Relaxed structures from a DFT study of Cd on B's site at the As core of the 90° Shockley partial in BAs (F-43m)

They can include metastable forms and reference structures, such as a clean host or a free molecule. Learned potentials proposed many of the starting structures, and made any amorphous part.

The defect in the dipole's cell (As288B287Cd, charge -1), relaxed in r2SCAN:
576
Lattice="16.5858 -16.6472 0.0114 18.557 16.6472 -0.0169 0 0 13.5337" pbc="T T T"
As 17.341 -14.203 0.021
B 19.249 -13.494 0.022
As 13.292 -11.443 0.015
As 19.159 -11.423 0.015
B 15.243 -10.739 0.017
B 21.074 -10.702 0.011
As 15.205 -8.657 0.013
As 9.319 -8.628 0.015
As 21.043 -8.65 0.008
B 17.161 -7.969 0.013
As 17.174 -5.896 0.013
As 22.989 -5.917 0.005
B 24.934 -5.258 0.021
B 7.257 -5.163 0.009
B 13.272 -5.162 0.008
B 19.133 -5.214 0.01
As 24.968 -3.206 0.031
As 30.647 -3.231 -0.002
As 7.19 -3.073 0.002
As 13.344 -3.081 0.009
As 19.204 -3.149 0.011
B 21.161 -2.481 0.004
B 3.215 -2.424 0.023
B 15.354 -2.412 0.01
As 15.566 -0.34 0.024
B 17.547 0.349 0.006
B 0.993 0.356 0.031
As 17.773 2.422 0.01
As 30.024 2.366 0.007
As 6.494 2.49 0.005
As 12.058 2.554 0.024
Cd 25.763 2.957 -0.007
B 19.756 3.114 0.007
B 31.956 3.124 0.008
B 13.993 3.177 0.009
As 14.073 5.227 0.009
As 19.882 5.191 0.007
As 25.863 5.407 0.01
B 16.016 5.902 0.006
B 21.865 5.877 0.009
B 27.871 5.928 0.002
As 10.252 7.977 -0.006
As 16.053 7.962 0.006
As 21.904 7.964 0.006
B 12.191 8.637 0.016
B 17.993 8.659 0.003
B 23.871 8.671 0.009
As 12.184 10.676 0.033
As 17.978 10.73 0.001
As 23.856 10.763 0.002
B 14.108 11.369 -0.002
B 19.914 11.434 0.001
As 19.84 13.51 0
B 15.947 14.176 -0.008
B 26.913 -2.574 0.106
As 2.993 -0.335 0.064
B 6.743 0.396 0.076
B 11.6 0.571 0.297
As 27.232 -0.576 0.393
B 9.949 0.567 0.992
As 29.493 -0.551 1.542
As 9.326 2.542 1.525
B 10.284 -5.115 1.649
As 10.304 -3 1.59
B 7.365 5.968 1.642
As 14.427 -14.214 1.711
B 16.349 -13.5 1.712
As 16.244 -11.428 1.707
As 22.044 -11.396 1.692
B 12.261 -10.782 1.706
B 18.179 -10.73 1.706
As 12.243 -8.665 1.698
As 18.14 -8.66 1.703
As 23.934 -8.65 1.679
B 14.216 -7.967 1.707
B 20.081 -7.964 1.701
B 25.876 -8.003 1.696
B 8.294 -7.946 1.711
As 25.874 -5.976 1.706
As 14.231 -5.872 1.706
As 20.094 -5.901 1.701
As 8.293 -5.826 1.698
B 16.211 -5.195 1.706
B 22.045 -5.222 1.698
As 22.107 -3.157 1.699
As 4.243 -3.097 1.717
As 16.288 -3.116 1.71
B 29.703 -2.58 1.697
B 24.064 -2.49 1.716
B 6.2 -2.361 1.729
B 12.386 -2.35 1.683
B 18.274 -2.433 1.704
As 18.462 -0.359 1.699
As 24.238 -0.405 1.685
B 20.455 0.331 1.68
B 33.241 0.346 1.683
B 14.688 0.365 1.727
As 14.888 2.44 1.704
As 20.676 2.41 1.724
As 3.647 2.457 1.706
B 28.944 2.967 1.741
B 16.847 3.124 1.705
B 22.677 3.058 1.718
B 5.522 3.196 1.687
B 11.175 3.307 1.685
As 28.833 5.122 1.691
As 16.959 5.196 1.699
As 22.855 5.163 1.691
As 11.203 5.31 1.693
B 13.14 5.935 1.699
B 18.921 5.89 1.698
B 24.853 5.91 1.73
As 13.159 7.97 1.705
As 18.964 7.966 1.697
As 24.861 8.002 1.73
B 15.09 8.654 1.698
B 20.923 8.665 1.696
As 15.075 10.708 1.698
As 20.91 10.748 1.695
B 16.995 11.418 1.693
B 22.862 11.466 1.697
As 16.923 13.485 1.687
B 18.833 14.2 1.69
As 18.624 16.291 1.696
B 27.805 -5.318 1.755
As 27.798 -3.289 1.802
As 12.725 -0.281 1.768
B 3.968 0.378 1.767
As 6.035 -0.263 1.867
B 26.239 0.242 1.986
As 26.94 2.19 2.004
As 9.844 -0.235 3.028
B 8.35 3.28 3.247
B 9.404 -2.294 3.29
As 32.289 -0.383 3.345
B 30.258 0.312 3.319
As 8.332 5.3 3.312
As 17.345 -14.202 3.403
B 19.251 -13.489 3.405
As 13.294 -11.446 3.397
As 19.157 -11.424 3.397
B 15.246 -10.74 3.397
B 21.076 -10.72 3.391
As 9.283 -8.679 3.397
As 15.209 -8.659 3.395
As 21.04 -8.666 3.39
B 11.253 -7.95 3.385
B 17.165 -7.968 3.395
B 22.97 -7.984 3.377
As 17.181 -5.893 3.394
As 22.971 -5.947 3.388
As 11.258 -5.831 3.369
B 24.912 -5.324 3.392
B 13.252 -5.158 3.398
B 19.142 -5.205 3.392
B 7.308 -5.1 3.4
As 24.921 -3.309 3.401
As 30.643 -3.209 3.406
As 13.306 -3.063 3.408
As 19.219 -3.134 3.391
As 7.297 -2.967 3.393
B 21.182 -2.451 3.388
B 3.198 -2.428 3.401
B 15.334 -2.409 3.406
As 21.345 -0.376 3.375
As 2.975 -0.337 3.414
As 15.543 -0.336 3.443
B 17.547 0.349 3.415
B 23.301 0.294 3.351
B 1.001 0.358 3.39
B 11.785 0.397 3.443
As 17.767 2.423 3.406
As 23.714 2.353 3.405
As 30.031 2.388 3.397
As 12.02 2.482 3.372
As 6.472 2.559 3.392
B 13.968 3.142 3.393
B 19.741 3.113 3.406
B 31.969 3.119 3.393
As 25.852 5.126 3.423
As 14.06 5.207 3.39
As 19.886 5.193 3.39
B 27.846 5.84 3.394
B 16.009 5.889 3.39
B 21.878 5.877 3.383
B 10.251 5.97 3.376
As 10.252 7.993 3.388
As 16.047 7.953 3.388
As 21.913 7.975 3.387
B 12.195 8.637 3.401
B 17.989 8.654 3.388
B 23.881 8.71 3.404
As 12.19 10.668 3.421
As 17.973 10.726 3.384
As 23.88 10.807 3.393
B 14.104 11.383 3.396
B 19.909 11.429 3.384
As 19.831 13.503 3.38
B 15.942 14.18 3.377
B 26.823 -2.623 3.527
B 25.858 2.991 3.525
B 6.925 0.565 3.693
As 26.496 -0.637 3.852
B 8.569 0.559 4.402
As 24.213 -0.579 4.942
As 9.186 2.524 4.926
As 10.29 -3.004 5.04
B 33.234 0.346 5.047
B 7.373 5.955 5.03
As 14.425 -14.216 5.095
B 16.35 -13.505 5.098
As 16.242 -11.431 5.091
As 22.042 -11.388 5.09
B 12.288 -10.75 5.088
B 18.177 -10.734 5.09
As 12.255 -8.654 5.078
As 18.137 -8.664 5.087
As 23.938 -8.654 5.065
B 8.29 -7.965 5.09
B 14.224 -7.959 5.085
B 20.076 -7.973 5.083
B 25.874 -7.989 5.088
As 25.874 -5.961 5.098
As 14.238 -5.873 5.083
As 20.085 -5.914 5.084
As 8.29 -5.842 5.085
B 27.813 -5.319 5.129
B 16.219 -5.194 5.085
B 22.028 -5.247 5.079
B 10.274 -5.123 5.066
As 22.074 -3.2 5.081
As 4.222 -3.113 5.087
As 16.301 -3.118 5.087
B 24.012 -2.591 5.079
B 29.661 -2.509 5.087
B 6.158 -2.364 5.082
B 18.288 -2.428 5.084
B 12.334 -2.347 5.121
As 18.486 -0.354 5.093
As 29.481 -0.413 5.05
B 20.465 0.343 5.074
B 3.849 0.375 5.118
B 14.568 0.37 5.148
As 14.869 2.439 5.096
As 20.72 2.414 5.083
As 3.647 2.463 5.086
B 16.837 3.12 5.09
B 22.748 3.09 5.078
B 28.968 3.084 5.099
B 5.528 3.216 5.089
B 11.123 3.178 5.058
As 11.174 5.236 5.063
As 16.957 5.194 5.083
As 22.851 5.176 5.08
As 28.885 5.173 5.082
B 13.118 5.9 5.081
B 18.923 5.887 5.081
B 24.852 5.855 5.094
As 13.147 7.948 5.088
As 18.963 7.963 5.08
As 24.871 7.969 5.085
B 15.084 8.637 5.079
B 20.921 8.656 5.079
As 15.075 10.692 5.077
As 20.905 10.74 5.075
B 16.993 11.416 5.075
B 22.853 11.457 5.08
As 16.926 13.489 5.07
B 18.839 14.201 5.072
As 18.639 16.293 5.06
As 27.803 -3.293 5.168
As 5.8 -0.283 5.171
As 12.491 -0.259 5.242
As 26.985 2.35 5.201
B 27.526 0.301 5.329
As 8.674 -0.265 6.404
As 11.271 -5.854 6.75
B 9.134 -2.326 6.664
As 21.42 -0.381 6.734
As 32.363 -0.377 6.745
B 23.469 0.298 6.707
B 30.419 0.301 6.713
As 23.747 2.368 6.747
B 8.347 3.258 6.66
As 8.323 5.284 6.716
As 17.354 -14.202 6.786
B 19.258 -13.493 6.787
As 13.297 -11.441 6.781
As 19.162 -11.422 6.782
B 15.248 -10.736 6.783
B 21.076 -10.702 6.777
As 9.283 -8.678 6.783
As 15.208 -8.654 6.779
As 21.044 -8.65 6.775
B 11.258 -7.963 6.767
B 17.165 -7.965 6.779
B 22.98 -7.965 6.76
As 17.18 -5.89 6.779
As 22.988 -5.919 6.771
B 24.934 -5.265 6.789
B 7.257 -5.166 6.776
B 13.264 -5.174 6.774
B 19.143 -5.204 6.776
As 24.963 -3.215 6.799
As 30.644 -3.226 6.762
As 7.19 -3.075 6.768
As 13.339 -3.088 6.776
As 19.22 -3.13 6.778
B 21.191 -2.452 6.77
B 3.214 -2.419 6.789
B 15.352 -2.416 6.777
As 2.994 -0.333 6.83
As 15.567 -0.342 6.79
B 17.551 0.349 6.772
B 0.998 0.357 6.796
B 6.743 0.397 6.843
As 17.782 2.421 6.776
As 30.015 2.377 6.781
As 6.494 2.49 6.771
As 12.053 2.554 6.79
B 25.824 3.01 6.807
B 19.775 3.114 6.774
B 31.959 3.128 6.774
B 13.985 3.178 6.776
As 25.85 5.132 6.784
As 14.071 5.227 6.776
As 19.888 5.191 6.774
B 27.845 5.844 6.771
B 10.249 5.946 6.752
B 16.014 5.903 6.772
B 21.875 5.87 6.776
As 10.252 7.975 6.761
As 16.051 7.962 6.772
As 21.906 7.959 6.773
B 12.193 8.631 6.783
B 17.991 8.66 6.769
B 23.876 8.656 6.777
As 12.186 10.666 6.801
As 17.977 10.731 6.767
As 23.858 10.756 6.769
B 14.106 11.371 6.763
B 19.913 11.434 6.767
As 19.84 13.51 6.766
B 15.944 14.178 6.759
B 26.908 -2.591 6.876
B 11.598 0.571 7.064
As 27.216 -0.596 7.176
B 9.947 0.566 7.759
As 29.5 -0.556 8.314
As 9.323 2.542 8.293
As 23.934 -8.651 8.446
B 10.281 -5.121 8.415
As 10.302 -3.004 8.355
B 12.383 -2.353 8.448
B 20.474 0.337 8.438
B 33.248 0.346 8.444
B 7.366 5.967 8.409
As 14.448 -14.212 8.463
B 16.362 -13.498 8.47
As 16.249 -11.426 8.472
As 22.044 -11.396 8.459
B 12.267 -10.781 8.472
B 18.182 -10.728 8.472
As 12.242 -8.669 8.465
As 18.143 -8.658 8.469
B 8.293 -7.96 8.475
B 14.216 -7.967 8.472
B 20.083 -7.962 8.467
B 25.876 -8.006 8.463
As 25.874 -5.98 8.474
As 14.231 -5.873 8.472
As 20.096 -5.899 8.468
As 8.291 -5.834 8.462
B 27.807 -5.327 8.521
B 16.213 -5.194 8.472
B 22.045 -5.222 8.464
As 22.109 -3.156 8.466
As 4.242 -3.094 8.479
As 16.291 -3.115 8.475
B 29.704 -2.586 8.464
B 24.061 -2.498 8.483
B 6.199 -2.359 8.494
B 18.279 -2.429 8.468
As 18.472 -0.356 8.46
As 24.23 -0.414 8.451
As 12.723 -0.283 8.533
B 3.969 0.379 8.534
B 14.686 0.364 8.491
As 26.736 2.311 8.515
As 14.883 2.44 8.465
As 20.731 2.407 8.46
As 3.65 2.457 8.473
B 28.897 2.982 8.468
B 16.84 3.125 8.461
B 22.779 3.068 8.468
B 5.524 3.197 8.455
B 11.172 3.307 8.452
As 28.838 5.12 8.461
As 16.958 5.197 8.463
As 22.861 5.162 8.469
As 11.202 5.309 8.46
B 24.866 5.832 8.49
B 13.139 5.934 8.466
B 18.922 5.891 8.462
As 13.16 7.968 8.473
As 18.963 7.967 8.461
As 24.877 7.96 8.47
B 15.09 8.653 8.463
B 20.922 8.663 8.461
As 15.076 10.706 8.462
As 20.91 10.748 8.459
B 16.996 11.417 8.458
B 22.86 11.471 8.456
As 16.925 13.484 8.45
B 18.834 14.2 8.454
As 18.628 16.291 8.459
As 27.8 -3.302 8.565
As 6.035 -0.262 8.633
B 26.189 0.275 8.694
As 9.843 -0.235 9.793
B 8.35 3.279 10.015
B 22.97 -7.985 10.144
As 11.259 -5.83 10.134
B 9.404 -2.294 10.055
As 21.343 -0.376 10.142
As 32.301 -0.387 10.102
B 23.299 0.296 10.118
B 30.275 0.306 10.076
As 17.765 2.423 10.147
As 30.054 2.391 10.115
As 12.02 2.482 10.138
B 19.738 3.113 10.134
B 31.985 3.121 10.118
As 8.332 5.3 10.08
B 10.25 5.969 10.144
As 21.913 7.976 10.15
B 23.881 8.711 10.14
As 23.88 10.808 10.139
B 19.909 11.428 10.149
As 19.831 13.503 10.145
B 15.947 14.176 10.14
As 17.346 -14.203 10.168
B 19.252 -13.489 10.172
As 13.3 -11.444 10.159
As 19.158 -11.425 10.164
B 15.249 -10.738 10.162
B 21.076 -10.721 10.158
As 9.284 -8.676 10.164
As 15.211 -8.657 10.161
As 21.04 -8.666 10.157
B 17.167 -7.967 10.16
B 11.255 -7.948 10.152
As 17.182 -5.893 10.16
As 22.97 -5.948 10.154
B 24.911 -5.325 10.159
B 13.253 -5.157 10.164
B 19.142 -5.205 10.159
B 7.309 -5.1 10.161
As 24.92 -3.31 10.166
As 30.652 -3.222 10.168
As 13.306 -3.062 10.173
As 19.218 -3.134 10.157
As 7.297 -2.966 10.157
B 21.182 -2.451 10.155
B 3.198 -2.429 10.165
B 15.334 -2.408 10.17
As 2.975 -0.337 10.18
As 15.543 -0.336 10.205
B 17.547 0.349 10.173
B 1.002 0.358 10.155
B 11.785 0.397 10.208
As 23.708 2.355 10.199
As 6.472 2.559 10.161
B 25.856 2.996 10.212
B 13.968 3.141 10.157
As 25.856 5.131 10.212
As 14.06 5.207 10.156
As 19.884 5.193 10.15
B 27.85 5.844 10.161
B 16.008 5.889 10.155
B 21.877 5.877 10.158
As 10.252 7.992 10.156
As 16.047 7.953 10.154
B 12.195 8.636 10.169
B 17.989 8.654 10.153
As 12.191 10.667 10.189
As 17.974 10.725 10.15
B 14.107 11.375 10.159
B 26.818 -2.617 10.267
B 6.925 0.565 10.46
As 26.518 -0.621 10.552
B 8.569 0.559 11.168
As 24.211 -0.569 11.711
As 27.216 2.238 11.696
As 9.188 2.523 11.693
As 23.938 -8.652 11.833
As 12.261 -8.645 11.845
B 20.075 -7.974 11.849
As 14.24 -5.869 11.849
As 8.292 -5.832 11.849
B 22.029 -5.246 11.845
B 10.278 -5.116 11.831
As 22.073 -3.199 11.848
As 10.291 -3 11.806
B 24.016 -2.582 11.842
B 29.68 -2.529 11.846
B 6.158 -2.364 11.848
B 18.282 -2.431 11.85
As 29.523 -0.451 11.802
B 20.448 0.336 11.837
B 33.235 0.344 11.811
As 20.659 2.416 11.818
B 16.843 3.12 11.848
B 22.64 3.08 11.825
B 29.06 3.088 11.805
B 11.125 3.177 11.826
As 11.175 5.236 11.83
As 16.957 5.194 11.847
As 28.892 5.182 11.847
B 13.119 5.9 11.848
B 18.922 5.886 11.845
B 24.839 5.939 11.847
B 7.373 5.956 11.797
As 18.963 7.962 11.844
As 24.856 8.015 11.823
B 15.085 8.636 11.846
B 20.922 8.658 11.844
As 15.076 10.69 11.845
As 20.905 10.74 11.84
B 16.995 11.415 11.842
B 22.855 11.453 11.839
As 16.928 13.487 11.836
B 18.84 14.2 11.838
As 18.64 16.292 11.826
As 14.415 -14.218 11.851
B 16.342 -13.506 11.86
As 16.24 -11.432 11.857
As 22.041 -11.388 11.858
B 12.291 -10.744 11.851
B 18.175 -10.735 11.856
As 18.135 -8.665 11.854
B 14.227 -7.956 11.85
B 25.874 -7.987 11.856
B 8.293 -7.949 11.853
As 25.874 -5.958 11.865
As 20.084 -5.915 11.851
B 27.811 -5.307 11.891
B 16.218 -5.194 11.851
As 27.803 -3.277 11.924
As 4.223 -3.115 11.85
As 16.299 -3.118 11.852
B 12.337 -2.344 11.887
As 18.475 -0.357 11.855
As 5.799 -0.283 11.939
B 3.848 0.374 11.886
B 14.57 0.371 11.912
As 14.873 2.439 11.858
As 3.643 2.463 11.854
B 5.526 3.216 11.857
As 22.844 5.177 11.856
As 13.147 7.949 11.856
As 12.493 -0.257 12.008
B 27.605 0.25 12.004
As 8.675 -0.264 13.172
B 9.136 -2.324 13.431
B 8.347 3.258 13.427
B 22.98 -7.964 13.527
B 11.278 -7.926 13.534
As 11.285 -5.833 13.517
As 21.367 -0.433 13.504
As 32.368 -0.379 13.513
B 23.358 0.234 13.489
B 30.428 0.293 13.474
As 23.428 2.263 13.513
As 8.323 5.284 13.483
B 10.25 5.947 13.519
